DFT (r2SCAN) gives the Al2NP (100) surface [P-4m2] (d_slab = 5.3 Å) an average distance from each atom to its closest neighbor of 2.016 Å, a height difference between the highest and lowest nuclei in the film of 4.233 Å and a minimum interatomic distance of 1.885 Å. PBE+D3(BJ) gives the alpha-TeO2 (001) surface (d_slab = 7.4 Å) a surface energy σ of 0.49 J/m^2. PBE+D3(BJ) gives a 2D sheet of BiSb3Te6 [Pm] (number of layers: 1) a formation enthalpy of -0.06 eV/atom. AM05 predicts that a substitutional Li impurity at the Pd site in C15 Laves phase BaPd2 [Fd-3m] (sublattice concentration 1/16) (remark: doubtful: it includes the strain energy of another functional's geometry) has an energy of substitution of 0.88 eV.